Relaxed structures from a DFT study of interstitial H near the interface of ZrO2/SiO2 on Si(001)

They can include metastable forms and reference structures, such as a clean host or a free molecule. Learned potentials proposed many of the starting structures, and made any amorphous part.

A periodic cell (H5O130Si122Zr33, net moment 1 μB), relaxed in r2SCAN:
290
Lattice="10.8885 0 0 0 10.8885 0 1.0815 -0.3679 38.1182" pbc="T T T"
O 2.861 2.727 0.165
O 8.324 8.111 0.221
Si 4.041 3.852 0.307
Si 9.467 9.267 0.289
Si 1.6 1.729 0.435
Si 2.008 7.04 0.398
Si 4.106 9.379 0.431
Si 7.209 6.966 0.519
Si 7.522 1.795 0.576
Si 9.192 3.577 0.619
Si 2.834 0.047 1.629
Si 0.25 8.146 1.564
Si 8.49 0.022 1.734
Si 5.685 2.777 1.667
Si 3.038 5.46 1.743
Si 8.319 5.381 1.817
Si 5.639 8.193 1.76
Si 0.11 2.763 1.871
Si 4.28 1.376 2.991
Si 9.792 6.794 3.018
Si 1.538 9.531 3.018
Si 1.567 4.157 3.09
Si 4.35 6.805 3.149
Si 7.039 9.574 3.064
Si 9.791 1.297 3.213
Si 6.935 4.1 3.176
Si 5.636 0.029 4.403
Si 2.937 2.739 4.393
Si 2.92 8.191 4.407
Si 8.41 8.169 4.387
Si 8.357 2.707 4.462
Si 0.223 5.491 4.461
Si 0.265 10.839 4.512
Si 5.654 5.467 4.552
Si 1.614 1.375 5.808
Si 6.987 1.365 5.803
Si 4.257 4.084 5.821
Si 9.74 4.095 5.797
Si 1.575 6.849 5.804
Si 7.065 6.839 5.824
Si 4.292 9.546 5.785
Si 9.741 9.502 5.815
Si 8.369 0.001 7.136
Si 2.958 0.023 7.181
Si 0.222 2.733 7.154
Si 5.643 2.735 7.159
Si 2.918 5.476 7.156
Si 8.4 5.455 7.185
Si 0.212 8.164 7.184
Si 5.669 8.195 7.159
Si 4.32 1.386 8.547
Si 9.723 1.367 8.499
Si 1.568 4.122 8.516
Si 7.004 4.089 8.52
Si 4.301 6.815 8.516
Si 1.575 9.535 8.521
Si 7.034 9.552 8.528
Si 9.75 6.814 8.561
Si 5.701 0.033 9.892
Si 11.063 -0.014 9.854
Si 8.353 2.716 9.875
Si 2.962 2.793 9.862
Si 5.655 5.454 9.887
Si 11.104 5.451 9.91
Si 2.957 8.188 9.88
Si 8.374 8.183 9.905
Si 1.566 1.39 11.099
Si 9.686 4.096 11.222
Si 1.591 6.83 11.244
Si 4.36 9.545 11.222
Si 7.032 1.369 11.313
Si 4.324 4.114 11.301
Si 6.995 6.822 11.254
Si 9.712 9.546 11.294
Si 2.975 0.098 12.426
Si 11.064 2.668 12.457
Si 2.971 5.526 12.633
Si 8.344 5.469 12.613
Si 11.116 8.184 12.607
Si 8.335 -0.027 12.723
Si 5.686 2.741 12.69
Si 5.685 8.193 12.659
Si 1.53 4.054 13.735
Si 1.676 9.621 13.77
Si 4.284 1.325 13.96
Si 9.787 1.341 13.954
Si 9.738 6.83 13.967
Si 7.018 4.128 14.074
Si 4.259 6.931 14.078
Si 7.006 9.496 14.184
Si 2.627 2.533 15.09
Si 10.944 5.195 15.105
Si 0.563 0.202 15.181
Si 8.737 2.974 15.236
Si 3.284 8.789 15.248
Si 5.854 5.782 15.348
Si 5.099 10.415 15.271
Si 8.245 7.866 15.495
O 1.573 1.405 15.641
O 9.853 4.096 15.715
O 7.067 6.78 15.8
H 0.85 5.824 16.183
O 3.057 3.364 16.422
O 8.204 2.194 16.573
O 11.19 10.259 16.575
H 5.373 -0.042 16.672
O 2.493 8.675 16.714
O 5.111 5.441 16.759
O 8.906 8.136 16.983
Si 1.28 9.386 17.55
O 6.467 3.559 17.89
Si 2.585 3.417 17.969
O 10.03 5.962 18.019
Si 7.869 2.759 18.054
O 1.066 4.02 18.089
Si 5.312 4.661 18.151
Si 9.786 7.551 18.227
O 11.231 8.275 18.252
O 9.219 3.541 18.532
O 2.664 1.93 18.571
O 3.822 4.231 18.663
Si 10.506 4.545 18.669
O 1.944 10.301 18.705
O 7.49 1.592 19.076
O 5.946 5.564 19.335
Si 2.05 0.8 19.53
O 9.023 7.81 19.662
O 0.566 1.339 19.934
O 6.676 10.192 20.063
O 10.744 4.782 20.242
Si 7.571 0.639 20.366
O 9.16 0.305 20.545
O 2.935 0.598 20.865
Si 6.355 5.227 20.866
Si 10.434 1.078 21.139
O 7.8 4.583 21.169
Si 9.199 8.052 21.262
Zr 5.971 8.896 21.364
O 5.225 4.187 21.491
O 6.319 6.707 21.539
O 3.222 5.871 21.621
O 10.336 9.047 21.664
O 7.138 1.304 21.763
Zr 9.745 4.505 21.872
O 4.117 8.322 21.934
O 10.041 2.439 21.995
O 2.777 3.219 22.148
O 9.347 6.639 22.096
O 7.846 8.608 22.074
Si 3.781 4.467 22.166
O 1.531 7.761 22.191
O 11.188 0.349 22.388
Si 3 7.261 22.418
H 5.229 2.714 22.734
O 5.36 10.369 22.656
Zr 3.107 1.033 22.787
O 11.315 4.846 23.216
Zr 0.676 9.259 23.208
Zr 7.579 6.658 23.348
O 4.896 2.048 23.368
O 2.592 10.009 23.444
Zr 6.686 0.901 23.688
O 3.814 4.693 23.818
O 1.674 1.857 23.887
O 8.855 4.855 23.941
O 6.441 5.065 23.851
Zr 10.5 1.557 24.079
O 3.319 7.245 24.084
O 5.878 7.651 24.093
O 8.511 1.873 24.24
Zr 4.483 9.259 24.215
Zr 1.893 3.864 24.258
O 11.435 7.818 24.74
Zr 10.394 5.997 24.837
O 10.68 10.601 24.831
O 8.706 7.421 24.862
Zr 7.475 3.587 24.996
Zr 5.012 5.976 25.041
O 6.297 10.109 24.979
O 3.852 0.469 25.242
O 11.007 3.135 25.358
O 1.37 5.493 25.584
O 6.467 1.644 25.73
O 5.571 4.078 25.95
O 2.74 3.092 26.015
Zr 2.115 7.339 26.079
O 3.711 8.768 26.097
Zr 4.582 2.298 26.292
O 6.669 6.274 26.434
O 3.739 6.048 26.618
O 8.602 9.723 26.635
O 9.758 5.982 26.721
Zr 8.274 7.558 26.885
Zr 10.492 10.423 26.907
Zr 6.765 10.607 26.88
O 1.502 0.812 26.995
O 7.937 3.653 27.014
O 1.257 9.127 26.987
Zr 3.041 10.453 27
O 9.958 1.474 27.134
Zr 0.951 2.753 27.253
O 4.781 0.626 27.63
O 6.466 8.769 27.74
Zr 6.491 4.812 27.924
O 5.024 3.218 28.243
O 1.828 6.876 28.172
O 9.94 7.924 28.181
O 10.405 3.928 28.341
O 7.359 1.006 28.37
Zr 8.876 2.479 28.515
O 2.329 3.737 28.465
Zr 3.254 5.535 28.621
O 7.981 6.118 28.661
Zr 9.927 5.867 28.918
O 5.172 6.242 28.993
O 2.81 9.628 28.985
O 10.605 10.348 29.025
Zr 11.697 8.53 29.133
Zr 5.691 1.654 29.46
O 0.908 1.877 29.528
O 7.268 3.41 29.574
Zr 5.769 8.2 29.566
O 5.448 10.421 29.969
O 3.738 1.446 30.068
O 11.058 6.962 30.294
Zr 2.37 2.93 30.388
O 9.261 1.876 30.452
O 2.911 5.08 30.535
O 7.379 8.12 30.582
Zr 3.56 10.29 30.686
Zr 10.88 0.505 30.763
O 9.543 4.665 30.926
O 0.981 9.381 31.047
O 4.385 8.383 31.059
O 5.834 2.488 31.452
Zr 7.919 3.246 31.573
O 1.952 0.88 31.808
O 1.05 3.688 31.841
Si 10.575 4.508 32.15
Si 7.704 8.387 32.143
O 3.505 3.363 32.278
O 7.074 4.947 32.264
Zr 11.176 7.898 32.339
O 9.174 7.855 32.418
O 9.875 0.058 32.47
O 2.409 7.207 32.47
O 7.45 9.942 32.484
Si 4.833 2.587 32.732
Zr 2.516 5.173 32.661
O 7.816 1.694 32.81
O 11.222 5.826 32.811
O 3.202 9.834 32.886
O 6.507 7.586 32.988
Si 8.399 0.228 33.11
O 4.268 1.112 33.132
Si 2.753 0.478 33.186
O 4.737 5.926 33.181
Zr 4.08 7.953 33.185
O 9.771 3.596 33.266
Si 6.383 5.928 33.31
O 5.449 3.314 34.058
O 11.201 8.725 34.15
O 1.929 0.765 34.514
O 2.413 5.194 34.628
O 8.242 0.052 34.733
O 7.2 5.812 34.715
Si 9.989 3.431 34.921
O 3.405 7.601 35.036
O 11.511 2.87 35.27
O 8.792 2.497 35.44
O 9.256 7.458 35.447
O 3.486 2.537 35.536
O 9.649 4.901 35.493
Si 1.959 1.942 35.639
Si 5.114 2.792 35.582
Si 10.748 8.136 35.576
O 6.2 1.565 35.731
Si 8.495 6.045 35.68
Si 2.425 6.441 35.657
Si 7.812 1.234 35.751
O 11.812 6.977 35.95
O 5.441 3.803 36.822
O 10.801 9.224 36.811
O 1.868 1.255 37.107
O 2.859 5.869 37.117
O 8.172 0.772 37.249
O 7.871 5.983 37.18
H 5.835 9.582 37.338
H 10.764 3.634 37.41
O 4.107 7.873 38.073

A periodic cell (H5O130Si122Zr33, charge -1), relaxed in r2SCAN:
290
Lattice="10.8885 0 0 0 10.8885 0 1.0815 -0.3679 38.1182" pbc="T T T"
O 2.864 2.741 0.182
O 8.321 8.128 0.241
Si 4.042 3.869 0.302
Si 9.465 9.284 0.287
Si 1.596 1.746 0.432
Si 2.003 7.052 0.388
Si 4.106 9.394 0.44
Si 7.201 6.985 0.518
Si 7.515 1.81 0.58
Si 9.188 3.589 0.627
Si 2.828 0.061 1.632
Si 0.246 8.155 1.561
Si 8.485 0.033 1.736
Si 5.68 2.791 1.671
Si 3.031 5.471 1.738
Si 8.309 5.393 1.817
Si 5.635 8.204 1.77
Si 0.105 2.771 1.876
Si 4.276 1.385 2.994
Si 9.788 6.801 3.017
Si 1.533 9.536 3.019
Si 1.565 4.164 3.091
Si 7.037 9.583 3.07
Si 9.786 1.303 3.217
Si 6.93 4.109 3.181
Si 4.342 6.81 3.151
Si 5.63 0.033 4.407
Si 2.931 2.742 4.397
Si 2.913 8.194 4.41
Si 8.406 8.172 4.391
Si 8.35 2.712 4.465
Si 0.215 5.494 4.462
Si 0.258 10.84 4.515
Si 5.645 5.471 4.556
Si 1.608 1.374 5.811
Si 6.982 1.366 5.808
Si 4.252 4.083 5.826
Si 9.735 4.095 5.801
Si 1.569 6.848 5.807
Si 7.059 6.839 5.828
Si 4.286 9.546 5.788
Si 9.737 9.501 5.82
Si 8.361 -0.003 7.141
Si 2.95 0.018 7.186
Si 0.214 2.728 7.158
Si 5.636 2.73 7.166
Si 2.91 5.472 7.161
Si 8.392 5.451 7.189
Si 0.205 8.159 7.191
Si 5.662 8.191 7.164
Si 9.716 1.359 8.505
Si 1.562 4.113 8.52
Si 6.998 4.082 8.527
Si 4.295 6.807 8.521
Si 1.57 9.527 8.528
Si 7.028 9.544 8.533
Si 4.314 1.377 8.553
Si 9.744 6.806 8.566
Si 5.692 0.02 9.899
Si 11.054 -0.025 9.861
Si 8.345 2.704 9.882
Si 2.953 2.781 9.868
Si 5.647 5.442 9.895
Si 11.096 5.438 9.915
Si 2.949 8.176 9.888
Si 8.365 8.172 9.91
Si 1.56 1.376 11.107
Si 9.681 4.079 11.23
Si 4.354 9.529 11.232
Si 7.024 1.353 11.32
Si 4.315 4.098 11.307
Si 1.583 6.814 11.25
Si 6.989 6.809 11.26
Si 9.703 9.53 11.301
Si 2.966 0.08 12.435
Si 11.054 2.647 12.469
Si 2.96 5.506 12.641
Si 8.337 5.452 12.617
Si 11.106 8.163 12.614
Si 8.324 -0.047 12.732
Si 5.675 2.72 12.695
Si 5.678 8.172 12.671
Si 1.522 4.032 13.746
Si 1.669 9.597 13.775
Si 4.275 1.303 13.971
Si 9.78 1.313 13.966
Si 9.731 6.806 13.976
Si 7.012 4.107 14.072
Si 4.254 6.902 14.087
Si 6.999 9.472 14.197
Si 2.616 2.509 15.106
Si 10.934 5.17 15.118
Si 0.554 0.165 15.198
Si 8.72 2.947 15.24
Si 3.274 8.756 15.254
Si 5.088 10.389 15.281
Si 5.846 5.746 15.362
Si 8.24 7.837 15.509
O 1.561 1.375 15.637
O 9.839 4.067 15.709
O 7.055 6.756 15.791
H 0.841 5.798 16.195
O 3.037 3.336 16.433
O 8.165 2.164 16.557
O 11.191 10.218 16.585
H 5.361 -0.065 16.68
O 2.475 8.618 16.705
O 5.118 5.385 16.766
O 8.904 8.09 16.99
Si 1.275 9.334 17.567
O 6.45 3.505 17.927
Si 2.57 3.379 17.99
O 10.006 5.896 18.005
Si 7.842 2.683 18.067
O 1.044 3.97 18.09
Si 5.307 4.625 18.18
Si 9.773 7.486 18.244
O 11.22 8.216 18.247
O 9.208 3.454 18.527
O 2.648 1.883 18.566
O 3.808 4.204 18.662
Si 10.48 4.484 18.682
O 1.971 10.244 18.699
O 7.44 1.458 19.011
O 5.96 5.549 19.33
Si 2.066 0.743 19.542
O 9.002 7.73 19.664
O 0.566 1.234 19.927
O 6.643 10.024 20.028
O 10.724 4.745 20.241
Si 7.534 0.48 20.294
O 9.138 0.204 20.437
O 2.962 0.572 20.864
Si 6.405 5.159 20.853
Si 10.379 0.991 21.09
O 7.842 4.471 21.092
Si 9.202 7.994 21.269
Zr 5.959 8.75 21.4
O 5.267 4.168 21.459
O 6.486 6.634 21.537
O 10.405 8.935 21.584
O 7.112 1.141 21.695
O 4.121 8.024 21.806
O 10.018 2.382 21.896
Zr 9.729 4.439 21.878
O 2.909 5.553 22
O 9.337 6.58 22.113
O 7.882 8.599 22.095
O 1.538 7.677 22.245
O 11.023 0.251 22.383
O 3.039 3.125 22.354
Si 4.048 4.466 22.502
Si 2.981 7.092 22.486
O 5.318 10.259 22.641
Zr 3.233 1.053 22.781
H 4.824 5.787 23.024
O 11.293 4.765 23.209
Zr 0.708 9.217 23.181
O 2.611 9.938 23.339
Zr 7.612 6.63 23.412
Zr 6.652 0.804 23.612
O 5.003 1.917 23.625
O 1.62 1.761 23.781
Zr 10.457 1.498 24.03
O 6.569 4.948 24.003
O 8.912 4.867 24.008
O 8.449 1.966 24.074
O 5.91 7.657 24.066
Zr 1.846 3.776 24.221
O 3.905 4.256 24.239
O 3.322 7.235 24.16
Zr 4.424 9.215 24.263
Zr 10.469 6.028 24.809
O 8.762 7.487 24.843
O 11.487 7.841 24.777
O 10.654 10.588 24.848
Zr 5.03 5.904 24.998
O 6.237 10.145 24.983
O 3.73 0.354 25.151
Zr 7.608 3.594 25.173
O 10.985 3.048 25.337
O 1.407 5.464 25.548
O 6.611 1.687 25.627
Zr 4.54 2.335 25.687
O 2.66 2.934 26.06
Zr 2.162 7.327 26.135
O 5.673 4.024 26.152
O 3.739 8.803 26.175
O 6.709 6.332 26.416
O 3.782 6.048 26.628
O 8.568 9.819 26.598
O 9.802 6.029 26.693
Zr 8.292 7.638 26.845
Zr 6.772 -0.168 26.873
Zr 10.504 10.393 26.924
O 1.43 0.774 27.028
O 1.312 9.149 27.006
Zr 3.058 10.551 27.006
O 8.055 3.792 27.08
O 9.906 1.462 27.177
Zr 0.932 2.733 27.261
O 4.721 0.985 27.447
O 6.488 8.872 27.699
Zr 6.508 4.968 27.997
O 10.006 8.04 28.07
O 1.859 6.864 28.192
O 7.273 1.165 28.342
O 10.408 3.965 28.353
O 2.242 3.797 28.463
Zr 8.91 2.514 28.566
Zr 3.379 5.493 28.622
O 4.891 3.757 28.654
O 8.049 6.246 28.657
Zr 9.984 5.926 28.839
O 5.219 6.448 28.995
O 2.825 9.699 29
Zr 0.873 8.565 29.117
O 10.622 10.369 29.054
Zr 5.586 1.93 29.323
O 0.874 1.911 29.535
Zr 5.786 8.374 29.538
O 7.295 3.493 29.568
O 5.397 10.532 29.812
O 3.71 1.541 30.045
O 11.018 7.037 30.271
Zr 2.337 3.009 30.36
O 9.242 1.888 30.489
O 2.856 5.167 30.535
O 7.399 8.251 30.561
Zr 3.585 10.387 30.679
Zr 10.89 0.522 30.773
O 9.541 4.678 30.937
O 4.441 8.521 31.103
O 1.008 9.419 31.056
O 5.846 2.518 31.431
Zr 7.912 3.276 31.57
O 1.949 0.927 31.807
O 1.052 3.721 31.87
Si 7.701 8.456 32.131
O 3.524 3.436 32.24
Si 10.574 4.545 32.156
O 7.071 4.981 32.27
Zr 11.164 7.945 32.313
O 9.166 7.919 32.426
O 9.871 0.082 32.484
O 2.413 7.267 32.456
O 7.428 10.001 32.513
Zr 2.52 5.23 32.635
Si 4.836 2.64 32.698
O 11.221 5.878 32.792
O 7.823 1.751 32.856
O 3.195 9.891 32.92
O 6.514 7.631 32.966
Si 8.399 0.276 33.12
O 4.254 1.175 33.117
Si 2.744 0.532 33.184
O 4.736 5.982 33.178
Zr 4.077 8.017 33.167
O 9.781 3.646 33.295
Si 6.381 5.982 33.294
O 5.441 3.353 34.045
O 11.205 8.753 34.149
O 1.918 0.829 34.512
O 2.406 5.237 34.617
O 7.194 5.865 34.712
O 8.261 0.09 34.75
Si 9.991 3.479 34.937
O 3.405 7.648 35.042
O 11.512 2.926 35.307
O 8.804 2.539 35.478
O 9.64 4.944 35.522
O 9.254 7.499 35.463
Si 1.958 1.992 35.642
O 3.489 2.577 35.553
Si 5.116 2.829 35.564
Si 2.428 6.482 35.641
Si 10.753 8.167 35.569
O 6.205 1.606 35.727
Si 8.485 6.089 35.677
Si 7.818 1.274 35.751
O 11.815 7.014 35.968
O 5.442 3.826 36.824
O 10.796 9.252 36.818
O 1.869 1.287 37.108
O 2.861 5.894 37.105
O 7.852 6.024 37.179
O 8.154 0.799 37.257
H 10.768 3.654 37.426
H 5.841 9.597 37.351
O 4.107 7.889 38.089

A periodic cell (H5O130Si122Zr33, charge +1), relaxed in r2SCAN:
290
Lattice="10.8885 0 0 0 10.8885 0 1.0815 -0.3679 38.1182" pbc="T T T"
O 2.859 2.728 0.129
O 8.325 8.105 0.214
Si 4.036 3.857 0.292
Si 9.461 9.269 0.318
Si 1.602 1.729 0.433
Si 2.003 7.042 0.421
Si 4.103 9.374 0.426
Si 7.208 6.966 0.53
Si 7.519 1.8 0.601
Si 9.191 3.579 0.624
Si 2.838 0.049 1.623
Si 0.249 8.15 1.58
Si 5.678 2.788 1.666
Si 3.043 5.458 1.746
Si 8.487 0.024 1.752
Si 8.323 5.384 1.822
Si 5.638 8.197 1.761
Si 0.115 2.767 1.867
Si 4.279 1.38 2.988
Si 9.793 6.795 3.027
Si 1.544 9.538 3.021
Si 1.571 4.157 3.091
Si 7.036 9.574 3.072
Si 9.799 1.302 3.216
Si 6.935 4.106 3.178
Si 4.355 6.805 3.15
Si 5.637 0.035 4.403
Si 2.94 2.74 4.394
Si 2.926 8.194 4.405
Si 8.412 8.171 4.392
Si 0.272 -0.044 4.514
Si 8.361 2.712 4.459
Si 0.229 5.493 4.463
Si 5.66 5.472 4.555
Si 1.621 1.379 5.81
Si 6.993 1.369 5.8
Si 4.264 4.086 5.818
Si 9.745 4.098 5.795
Si 7.07 6.842 5.827
Si 1.582 6.853 5.801
Si 4.296 9.549 5.783
Si 9.748 9.506 5.812
Si 8.377 0.007 7.13
Si 2.966 0.026 7.18
Si 0.229 2.737 7.151
Si 5.651 2.738 7.155
Si 2.927 5.481 7.151
Si 8.408 5.459 7.184
Si 0.22 8.169 7.18
Si 5.676 8.2 7.157
Si 4.33 1.388 8.542
Si 9.731 1.372 8.494
Si 1.578 4.127 8.507
Si 7.012 4.092 8.516
Si 4.309 6.819 8.511
Si 1.584 9.538 8.519
Si 7.045 9.556 8.52
Si 9.761 6.82 8.555
Si 11.072 -0.008 9.848
Si 5.714 0.035 9.884
Si 8.362 2.72 9.869
Si 2.973 2.799 9.851
Si 5.666 5.458 9.881
Si 11.118 5.457 9.899
Si 2.968 8.192 9.877
Si 8.385 8.191 9.896
Si 1.579 1.398 11.088
Si 9.701 4.103 11.207
Si 1.603 6.833 11.238
Si 7.009 6.83 11.242
Si 4.377 9.546 11.215
Si 7.043 1.371 11.305
Si 4.335 4.117 11.291
Si 9.722 9.552 11.286
Si 2.996 0.11 12.408
Si 11.075 2.677 12.444
Si 2.983 5.525 12.625
Si 8.367 5.481 12.594
Si 11.128 8.191 12.595
Si 8.346 -0.022 12.716
Si 5.697 2.743 12.677
Si 5.702 8.191 12.655
Si 1.541 4.056 13.73
Si 1.697 9.63 13.742
Si 9.799 1.353 13.941
Si 4.297 1.331 13.954
Si 7.044 4.133 14.04
Si 9.754 6.839 13.96
Si 4.277 6.919 14.071
Si 7.02 9.501 14.178
Si 0.579 0.211 15.147
Si 2.636 2.534 15.083
Si 10.958 5.204 15.097
Si 8.753 2.994 15.219
Si 3.302 8.784 15.213
Si 5.887 5.767 15.327
Si 5.11 10.415 15.259
Si 8.255 7.868 15.485
O 1.588 1.403 15.652
O 9.866 4.11 15.719
O 7.078 6.783 15.797
H 0.854 5.83 16.186
O 3.073 3.385 16.408
O 11.176 10.232 16.519
O 8.199 2.235 16.563
H 5.372 -0.051 16.667
O 5.19 5.364 16.749
O 2.499 8.653 16.676
O 8.908 8.117 16.992
Si 1.277 9.368 17.483
Si 2.625 3.434 17.955
Si 7.936 2.738 18.072
O 6.519 3.526 18.054
O 1.117 4.05 18.121
O 10.046 5.952 18.064
Si 5.362 4.646 18.168
Si 9.808 7.545 18.215
O 11.251 8.264 18.227
O 2.683 1.938 18.54
O 9.289 3.515 18.549
O 1.925 10.306 18.629
O 3.867 4.224 18.673
Si 10.55 4.54 18.69
O 7.654 1.51 19.055
O 5.964 5.618 19.332
Si 2.058 0.788 19.452
O 9.078 7.822 19.677
O 0.59 1.351 19.925
O 6.811 10.132 20.024
O 10.778 4.759 20.279
Si 7.63 0.614 20.378
O 9.204 0.31 20.727
O 2.956 0.531 20.772
Si 6.434 5.251 20.833
O 7.87 4.586 21.141
Si 10.52 1.095 21.18
Zr 6.036 8.802 21.236
Si 9.271 8.063 21.264
O 5.327 4.253 21.541
O 6.408 6.703 21.561
O 7.05 1.306 21.711
O 10.396 9.069 21.697
O 3.237 5.787 21.793
Zr 9.782 4.525 21.901
O 4.16 8.277 22.003
O 10.135 2.443 22.064
O 9.417 6.658 22.123
O 7.909 8.59 22.078
O 2.948 3.119 22.237
Si 3.903 4.397 22.273
O 1.561 7.715 22.297
O 11.41 0.386 22.38
Si 3.037 7.222 22.506
O 5.642 10.169 22.589
Zr 2.781 0.997 22.685
H 6.139 4.407 23.231
O 11.333 4.863 23.278
Zr 0.683 9.231 23.279
Zr 7.678 6.8 23.399
O 2.58 9.983 23.516
Zr 6.564 0.935 23.622
O 6.469 5.132 23.81
O 5.926 2.802 23.904
O 3.909 4.617 23.946
O 1.584 1.957 23.971
O 8.846 4.93 24.023
O 4.309 0.943 24.125
Zr 4.533 9.275 24.112
Zr 10.466 1.611 24.156
O 8.466 1.936 24.169
O 3.382 7.257 24.177
O 5.936 7.662 24.174
Zr 1.897 3.932 24.352
O 11.472 7.854 24.847
O 10.639 10.623 24.818
Zr 10.432 6.009 24.932
O 8.799 7.514 24.899
O 6.177 10.167 25.032
Zr 7.519 3.561 25.089
Zr 5.042 6.034 25.151
O 10.965 3.224 25.438
Zr 4.66 2.348 25.688
O 1.443 5.55 25.653
O 6.661 1.606 25.857
O 2.778 3.05 26.043
O 5.603 4.133 26.09
O 3.646 9.109 26.081
Zr 2.166 7.442 26.173
O 6.76 6.266 26.381
O 3.823 6.238 26.689
O 8.573 9.79 26.657
O 9.763 5.976 26.776
Zr 6.719 -0.233 26.913
O 1.525 0.797 26.926
Zr 8.278 7.624 26.929
Zr 10.483 10.416 26.925
O 9.953 1.472 27.114
O 7.966 3.701 27.057
O 1.247 9.138 27.12
O 4.619 0.862 27.241
Zr 0.949 2.751 27.303
Zr 2.983 10.482 27.399
O 6.51 8.72 27.696
Zr 6.512 4.891 28.005
O 1.912 6.93 28.243
O 9.913 7.94 28.204
O 7.239 1.084 28.422
O 10.37 3.9 28.383
Zr 8.864 2.446 28.535
O 2.23 3.806 28.482
O 4.893 3.647 28.563
Zr 3.336 5.511 28.684
O 7.961 6.208 28.706
Zr 9.893 5.83 28.959
O 5.21 6.352 29.028
O 10.563 10.369 29.025
Zr 11.617 8.495 29.211
O 2.648 9.682 29.224
Zr 5.594 1.929 29.347
O 0.906 1.849 29.486
O 7.289 3.471 29.566
Zr 5.837 8.256 29.565
O 5.341 10.402 29.625
O 3.711 1.462 29.978
O 11.019 6.887 30.311
Zr 2.331 2.946 30.37
O 9.244 1.877 30.46
O 2.908 5.1 30.561
O 7.439 8.209 30.599
Zr 10.851 0.483 30.791
Zr 3.694 10.345 30.785
O 9.514 4.654 30.95
O 4.498 8.483 31.126
O 11.628 9.344 31.117
O 5.808 2.48 31.393
Zr 7.904 3.236 31.597
O 1.929 0.842 31.775
O 1.025 3.662 31.828
Si 10.556 4.481 32.166
Si 7.688 8.391 32.187
O 3.48 3.336 32.255
O 7.037 4.925 32.269
Zr 11.125 7.858 32.422
O 9.833 0.113 32.496
O 2.408 7.191 32.46
O 9.132 7.812 32.498
O 7.418 9.941 32.538
Si 4.812 2.555 32.691
Zr 2.507 5.156 32.693
O 7.741 1.692 32.823
O 11.217 5.782 32.842
O 3.142 9.803 32.911
O 4.242 1.044 32.983
O 6.475 7.568 32.98
Si 8.36 0.243 33.146
Si 2.699 0.453 33.177
O 4.714 5.905 33.205
Zr 4.059 7.933 33.226
O 9.741 3.565 33.267
Si 6.363 5.915 33.322
O 5.426 3.25 34.024
O 11.181 8.736 34.187
O 1.899 0.778 34.498
O 2.4 5.19 34.648
O 7.188 5.809 34.719
O 8.23 0.062 34.762
Si 9.963 3.425 34.935
O 3.38 7.591 35.058
O 11.49 2.869 35.263
O 3.469 2.521 35.493
O 8.757 2.506 35.453
O 9.635 4.907 35.475
O 9.237 7.463 35.462
Si 1.937 1.945 35.642
Si 5.096 2.776 35.575
Si 10.726 8.14 35.617
O 6.176 1.549 35.737
Si 8.48 6.046 35.694
Si 2.4 6.431 35.692
Si 7.791 1.236 35.786
O 11.786 6.966 35.956
O 5.423 3.807 36.792
O 10.799 9.232 36.835
O 1.863 1.252 37.099
O 2.836 5.861 37.141
O 7.862 5.975 37.189
O 8.157 0.775 37.273
H 5.828 9.568 37.325
H 10.744 3.63 37.406
O 4.102 7.867 38.068
